Computed values

SrLa3Zn2 in P4/mmm, #123 by DFT (PBEsol) (remark: doubtful) -> bare c-axis plasma frequency ωp,c 2.299 eV
RhPtAl2 in P4/mmm, #123 by r2SCAN meta-GGA -> bare c-axis plasma frequency ωp,c 9.230 eV, directionally averaged resistivity–mean free path product 11.47 10⁻¹⁶ Ω m², ab-plane ρ × λ 19.20 10⁻¹⁶ Ω m², ρλ along the c-axis 6.355 10⁻¹⁶ Ω m², ν_VRH 0.312, longitudinal wave velocity of the polycrystalline aggregate 5.592 km s⁻¹
HfTiSn2 in P4/mmm, #123 by DFT (PBEsol) (remark: doubtful) -> bare c-axis plasma frequency ωp,c 4.248 eV
Ti3HfIn2 in P4/mmm, #123 by DFT (PBEsol) (remark: doubtful) -> bare c-axis plasma frequency ωp,c 2.482 eV, ρλ along the c-axis 30.00 10⁻¹⁶ Ω m²
YTaGa in P4/nmm, #129 by DFT (PBEsol) (remark: doubtful) -> bare c-axis plasma frequency ωp,c 1.665 eV
NbCu in P4/mmm by DFT (PBEsol) -> bare c-axis plasma frequency ωp,c 5.454 eV, directionally averaged resistivity–mean free path product 5.707 10⁻¹⁶ Ω m², ab-plane ρ × λ 4.571 10⁻¹⁶ Ω m², ρλ along the c-axis 11.35 10⁻¹⁶ Ω m², ν_VRH 0.350, longitudinal wave velocity of the polycrystalline aggregate 5.405 km s⁻¹
In2GaTe3 in P-3m1, #164, +1% biaxial strain in the (0001) plane by r2SCAN meta-GGA (remark: doubtful) -> bare c-axis plasma frequency ωp,c 4.991 eV, elastic strain energy 1.222 meV/atom
Ca2PdAgP2 in P-6m2 by r2SCAN meta-GGA (remark: doubtful: two programs disagree under PBEsol) -> bare c-axis plasma frequency ωp,c 0.182 eV, ρλ along the c-axis 13600 10⁻¹⁶ Ω m²
ZrHfGe2Sb2 in P4mm, #99, on the lattice of ZrNbGe2Sb2 by DFT (PBEsol) (remark: doubtful) -> bare c-axis plasma frequency ωp,c 2.484 eV, ρλ along the c-axis 58.21 10⁻¹⁶ Ω m²
BaCu2Sn in R-3m, on the lattice of BaAu2Sn by DFT (PBEsol) (remark: doubtful) -> bare c-axis plasma frequency ωp,c 2.038 eV
MoSn2 in I4/mcm, #140 by DFT (PBEsol) (remark: doubtful) -> bare c-axis plasma frequency ωp,c 2.766 eV, ρλ along the c-axis 27.62 10⁻¹⁶ Ω m²
Hf2CTe in R-3m, #166 by DFT (PBEsol) (remark: doubtful) -> bare c-axis plasma frequency ωp,c 1.917 eV, directionally averaged resistivity–mean free path product 23.09 10⁻¹⁶ Ω m², ρλ along the c-axis 54.42 10⁻¹⁶ Ω m²
BaIr in R-3m by DFT (PBEsol) (remark: doubtful) -> bare c-axis plasma frequency ωp,c 1.683 eV
SrAu2Al in R-3m by DFT (PBEsol) (remark: doubtful) -> bare c-axis plasma frequency ωp,c 3.071 eV, ρλ along the c-axis 36.83 10⁻¹⁶ Ω m²
BaSrPd2Ga2 in P-3m1, #164 by r2SCAN meta-GGA (remark: doubtful) -> bare c-axis plasma frequency ωp,c 2.699 eV
Hf2InN in R-3m, #166 by DFT (PBEsol) -> bare c-axis plasma frequency ωp,c 4.007 eV, directionally averaged resistivity–mean free path product 16.87 10⁻¹⁶ Ω m², ab-plane ρ × λ 16.92 10⁻¹⁶ Ω m², ρλ along the c-axis 16.76 10⁻¹⁶ Ω m², energy relative to the P63/mmc phase 37.57 meV/atom, ν_VRH 0.261
CaCu2P in I-4m2, #119 by DFT (PBEsol) -> bare c-axis plasma frequency ωp,c 4.289 eV, directionally averaged resistivity–mean free path product 15.95 10⁻¹⁶ Ω m², ab-plane ρ × λ 17.92 10⁻¹⁶ Ω m², ρλ along the c-axis 13.07 10⁻¹⁶ Ω m², ν_VRH 0.373
Lu2SnN in R-3m, #166 by DFT (PBEsol) (remark: doubtful) -> bare c-axis plasma frequency ωp,c 2.299 eV, ρλ along the c-axis 56.08 10⁻¹⁶ Ω m²
Ta2CoAl3 in R-3m, #166, at 2.5 GPa by r2SCAN meta-GGA (remark: doubtful) -> bare c-axis plasma frequency ωp,c 3.620 eV
SrLaZn2Sb2 in P-3m1 by r2SCAN meta-GGA (remark: doubtful) -> bare c-axis plasma frequency ωp,c 3.317 eV, ρλ along the c-axis 20.18 10⁻¹⁶ Ω m²
WNbMoAl in P4mm, on the lattice of TiNbMoAl by r2SCAN meta-GGA (remark: doubtful) -> bare c-axis plasma frequency ωp,c 3.786 eV
Ga3NPAs in P3m1, #156, at 5 GPa by DFT (PBEsol) (remark: doubtful) -> bare c-axis plasma frequency ωp,c 1.196 eV, ρλ along the c-axis 146.1 10⁻¹⁶ Ω m²
Y2TeS in R-3m, #166 by DFT (PBEsol) (remark: doubtful) -> bare c-axis plasma frequency ωp,c 1.356 eV, ρλ along the c-axis 92.57 10⁻¹⁶ Ω m²
La2YTi in Pmmm by DFT (PBEsol) -> bare c-axis plasma frequency ωp,c 3.409 eV, directionally averaged resistivity–mean free path product 11.18 10⁻¹⁶ Ω m², ab-plane ρ × λ 9.602 10⁻¹⁶ Ω m², ρλ along the c-axis 16.67 10⁻¹⁶ Ω m², ν_VRH 0.274, longitudinal wave velocity of the polycrystalline aggregate 3.340 km s⁻¹
trititanium aluminide in I4/mmm, #139 by DFT (PBEsol) (remark: doubtful) -> bare c-axis plasma frequency ωp,c 2.333 eV, ρλ along the c-axis 26.03 10⁻¹⁶ Ω m²
HfPdNi2Ge2 in P4mm, #99, +3% biaxial strain in the (001) plane, other dimensions held by DFT (PBEsol) (remark: doubtful) -> bare c-axis plasma frequency ωp,c 2.715 eV
TaNbIn in I4mm, #107 by DFT (PBEsol) (remark: doubtful) -> bare c-axis plasma frequency ωp,c 2.355 eV
RhPdZnGa in P4mm, #99 by r2SCAN+D3(BJ)-ATM (remark: doubtful) -> bare c-axis plasma frequency ωp,c 4.755 eV
Sc2TeSe in R-3m by DFT (PBEsol) -> bare c-axis plasma frequency ωp,c 1.914 eV, directionally averaged resistivity–mean free path product 20.74 10⁻¹⁶ Ω m², ab-plane ρ × λ 16.16 10⁻¹⁶ Ω m², ρλ along the c-axis 47.75 10⁻¹⁶ Ω m², energy relative to the P63/mmc phase 65.98 meV/atom, ν_VRH 0.296
ZrMoGe2Sb2 in P4mm, #99 by DFT (PBEsol) (remark: doubtful) -> bare c-axis plasma frequency ωp,c 2.417 eV, ρλ along the c-axis 35.78 10⁻¹⁶ Ω m²
PtAl3 in P-3m1, #164 by SG4 (remark: doubtful) -> bare c-axis plasma frequency ωp,c 6.520 eV
Zr2NbIn in P4/mmm, #123 by DFT (PBEsol) (remark: doubtful) -> bare c-axis plasma frequency ωp,c 3.072 eV, ρλ along the c-axis 20.10 10⁻¹⁶ Ω m²